First-principles data

In experiments on SnI2 (C2/m), the cohesive energy is 2.27 eV per atom (heats of formation). In experiments on SnI2 (monoclinic, C2/m), the density is 5.29 g/cm³ (293 K). tin iodide (SnI$_{2}$) in P4$_{2}$/mmc, tetragonal was studied in r²SCAN+rVV10, where its density equals 4.90 g/cm^3, its formation energy ΔE$_{cp}$ relative to the most competing phases equals 32 meV atom⁻¹ and its cohesive energy E$_{c}$ equals 2.62 eV/atom.

AgLaSiS$_{4}$ in Ama2, orthorhombic was studied in r²SCAN+rVV10, where its density equals 4.30 g/cm^3 and its cohesive energy E$_{c}$ equals 4.82 eV/atom.

Within r2SCAN meta-GGA, PbLi$_{2}$SiS$_{4}$ in I$\bar{4}$2m, tetragonal is found to have a density of 3.84 g/cm^3, a formation energy ΔE$_{cp}$ relative to the most competing phases of -6 meV atom⁻¹ and a cohesive energy E$_{c}$ of 3.90 eV/atom.

Within r2SCAN meta-GGA, Cd2SiO4 in Fddd is found to have a density of 6.01 g/cm^3, a formation energy ΔE$_{cp}$ relative to the most competing phases of -13 meV atom⁻¹ and a cohesive energy E$_{c}$ of 4.67 eV/atom.

Pd$_{4}$ZnAl$_{3}$ intermetallic in R$\bar{3}$m, rhombohedral was studied in r2SCAN meta-GGA, where its density equals 8.40 g/cm^3, its formation energy ΔE$_{cp}$ relative to the most competing phases equals 21 meV atom⁻¹, its cohesive energy E$_{c}$ equals 4.40 eV/atom and its N(E$_{F}$) equals 0.33 per eV per atom.

Within r2SCAN meta-GGA, lithium molybdenum nitride (LiMoN$_{2}$) in R3m, rhombohedral is found to have a density of 5.65 g/cm^3, a cohesive energy E$_{c}$ of 4.82 eV/atom and a N(E$_{F}$) of 0.59 per eV per atom.

sodium titanium selenide (Na$_{2}$TiSe$_{3}$) in C2/c, monoclinic was studied in r²SCAN+rVV10, where its density equals 3.74 g/cm^3 and its cohesive energy E$_{c}$ equals 3.85 eV/atom.

Within r2SCAN meta-GGA, cadmium tin sulfide (Cd$_{2}$SnS$_{4}$) in I$\bar{4}$2m, tetragonal is found to have a density of 4.17 g/cm^3 and a cohesive energy E$_{c}$ of 3.10 eV/atom.

lithium platinum hydride (LiPtH$_{2}$) in P4/mmm, tetragonal was studied in DFT (PBEsol), where its density equals 9.76 g/cm^3 and its N(E$_{F}$) equals 0.14 per eV per atom.

LiNi$_{2}$Ga$_{3}$ intermetallic in Immm, orthorhombic was studied in r2SCAN meta-GGA, where its density equals 7.53 g/cm^3, its formation energy ΔE$_{cp}$ relative to the most competing phases equals 48 meV atom⁻¹, its cohesive energy E$_{c}$ equals 3.59 eV/atom and its N(E$_{F}$) equals 0.28 per eV per atom.

ClO$_{2}$ in P$\bar{1}$, triclinic was studied in r²SCAN+rVV10, where its density equals 2.46 g/cm^3, its formation energy ΔE$_{cp}$ relative to the most competing phases equals 196 meV atom⁻¹ and its cohesive energy E$_{c}$ equals 2.25 eV/atom.

Within r2SCAN meta-GGA, LiZn$_{3}$ intermetallic in Cmcm, orthorhombic is found to have a density of 6.04 g/cm^3 and a N(E$_{F}$) of 0.223 per eV per atom.

In experiments on PdBi2 (froodite, C2/m), the density is 11.5 g/cm³ (synthetic, measured). PdBi$_{2}$ intermetallic in I4/mcm, tetragonal was studied in r²SCAN+rVV10, where its density equals 12.05 g/cm^3, its cohesive energy E$_{c}$ equals 3.34 eV/atom and its N(E$_{F}$) equals 0.445 per eV per atom.

lithium aluminum hydride (Li$_{5}$Al$_{6}$H$_{4}$) in P$\bar{3}$m1, trigonal was studied in r²SCAN+rVV10, where its density equals 1.89 g/cm^3, its formation energy ΔE$_{cp}$ relative to the most competing phases equals 34 meV atom⁻¹, its cohesive energy E$_{c}$ equals 2.91 eV/atom and its N(E$_{F}$) equals 0.18 per eV per atom.

VCuBe4 in P3m1 was studied in DFT-LDA, where its density equals 4.61 g/cm^3 and its N(E$_{F}$) equals 0.33 per eV per atom.

Within r²SCAN+rVV10, La$_{5}$ThIn$_{2}$ intermetallic in P4/mmm, tetragonal is found to have a density of 7.59 g/cm^3, a formation energy ΔE$_{cp}$ relative to the most competing phases of 32 meV atom⁻¹, a cohesive energy E$_{c}$ of 4.45 eV/atom and a N(E$_{F}$) of 1.23 per eV per atom.

Within r2SCAN meta-GGA, CaNaBO$_{3}$ in P6$_{3}$/m, hexagonal is found to have a density of 2.67 g/cm^3, a formation energy ΔE$_{cp}$ relative to the most competing phases of 40 meV atom⁻¹ and a cohesive energy E$_{c}$ of 5.71 eV/atom.

cesium lithium phosphide (CsLi$_{2}$P) in Pmmn, orthorhombic was studied in r2SCAN meta-GGA, where its density equals 2.93 g/cm^3, its formation energy ΔE$_{cp}$ relative to the most competing phases equals -13 meV atom⁻¹ and its cohesive energy E$_{c}$ equals 2.46 eV/atom.

Within r²SCAN+U, cesium rubidium iron fluoride (Cs$_{2}$RbFeF$_{6}$) in Fm$\bar{3}$m, cubic is found to have a density of 4.40 g/cm^3 and a formation energy ΔE$_{cp}$ relative to the most competing phases of -27 meV atom⁻¹.

In experiments on TiN (Fm-3m), the density is 5.4 g/cm³ (cubic, 293 K) and the cohesive energy is 6.7 eV per atom (rock-salt). titanium nitride (TiN) was studied in r2SCAN meta-GGA, where its density equals 5.42 g/cm^3, its cohesive energy E$_{c}$ equals 6.68 eV/atom and its N(E$_{F}$) equals 0.41 per eV per atom.

Within DFT (PBEsol), RaBaPt$_{2}$ intermetallic in P$\bar{6}$m2, hexagonal is found to have a density of 10.39 g/cm^3 and a N(E$_{F}$) of 0.22 per eV per atom.

Within r2SCAN meta-GGA, SrMgGa$_{3}$ intermetallic in I$\bar{4}$m2, tetragonal is found to have a density of 4.84 g/cm^3, a formation energy ΔE$_{cp}$ relative to the most competing phases of -18 meV atom⁻¹, a cohesive energy E$_{c}$ of 2.87 eV/atom and a N(E$_{F}$) of 0.26 per eV per atom.

Within r2SCAN meta-GGA, barium iron cobalt arsenide (BaFeCoAs$_{2}$) in I$\bar{4}$m2, tetragonal is found to have a density of 6.43 g/cm^3, a formation energy ΔE$_{cp}$ relative to the most competing phases of 47 meV atom⁻¹, a cohesive energy E$_{c}$ of 4.08 eV/atom and a N(E$_{F}$) of 0.39 per eV per atom.

Within r2SCAN meta-GGA, LuZn12 in I4/mmm is found to have a density of 8.24 g/cm^3, a formation energy ΔE$_{cp}$ relative to the most competing phases of 1 meV atom⁻¹, a cohesive energy E$_{c}$ of 1.87 eV/atom and a N(E$_{F}$) of 0.18 per eV per atom.